Q: What does r2SCAN meta-GGA give for the (111) surface of BiInO4 [P2/c] (ending in O over O)?
A: The filled surface-state position with respect to the VB maximum is 0.74 eV and the directionally averaged tensile surface stress is -0.1 N/m.